We ran DFT-PBEsol on wurtzite SiC and found that its lowest q = 0 optical phonon frequency ν_opt (minus sign if imaginary) is 253.6 cm-1, its average electronic part of the relative permittivity is 7.103, its mean long-wavelength refractive index is 2.665 and its birefringence n∥ − n⊥ relative to the optic axis is 0.070. In the lab, SiC (P63mc) shows an electronic permittivity of 6.51 (2H, in the basal plane) and a refractive index of 2.6686 (2H, at 500 nm). In the lab, SiC (phase not stated) shows a size of the birefringence of 0.043 (single crystal, at 589 nm).
We ran DFT-PBEsol on LiAlSi [F-43m] (-2% biaxial strain in the (110) plane) and found that its lowest q = 0 optical phonon frequency ν_opt (minus sign if imaginary) is 351.8 cm-1.